Calculated properties

compound & space group & system & functional & remark & result & measured \\
\hline
Mg$_2$Cd$_3$S$_5$ & R$\bar{3}$m & - & DFT-r2SCAN & without LO-TO splitting & top optical phonon 365 cm-1 & - \\
Zn$_3$SeTe$_2$ & P3m1 & - & DFT-r2SCAN & without LO-TO splitting & top optical phonon 216 cm-1 & - \\
VNbCN & I4$_1$md & - & DFT-HSE06 & doubtful: it includes the strain energy of another functional's geometry & energy of formation -0.8 eV/atom & - \\
CoAl & P213 & - & rVV10 & - & theoretical band gap 0.0 eV & CoAl (Pm-3m): band gap = 0 eV (metallic, no gap) \\
Ta$_8$CoSi$_3$ & P422 & - & PBEsol+DMFT & - & largest lasting moment of a d shell in the paramagnet 0.175 μB; largest instantaneous moment of a d shell 1.470 μB; mass enhancement of the quasiparticles 1.049 & - \\
Mn$_{10}$PbSi & C2/m & - & BLYP & - & net moment 2.7 μB/atom & - \\
CuGa3Bi2Se2 & P-4m2 & - & DFT-r2SCAN & without LO-TO splitting & top optical phonon 224 cm-1 & - \\
Tl$_2$PdCl$_3$Br & Amm2 & uniaxial strain ε = +0.8% along [001] & DFT-r2SCAN & - & longest distance from Cl to its first shell of neighbours 2.333 Å; mean transverse strain -0.230 % & - \\
GeSn$_4$C & Cm & external pressure of 3 GPa & DFT-PBEsol & - & volume 24 Å³/atom & - \\
RbBe$_4$As$_3$ & P4/mmm & - & DFT-r2SCAN & - & lowest optical phonon at the zone centre (negative if imaginary) 71.55 cm⁻¹; mean lattice thermal conductivity at 300 K 5.360 W/(m K); lattice thermal conductivity across the c axis at 300 K 7.133 W/(m K); lattice thermal conductivity along the c axis at 300 K 1.815 W/(m K); mean lattice thermal conductivity at 300 K with a single isotope of each element 5.381 W/(m K) & - \\
BeCu$_2$BrCl$_3$ & Cm & under biaxial strain of -0.8% in the (010) plane & RS-DDH & - & theoretical smallest direct gap 4.895 eV & - \\
MgZn5S3Se3 & P3m1 & +2.4% biaxial strain in the (0001) plane & DFT (LDA) & - & theoretical band gap 1.4 eV & - \\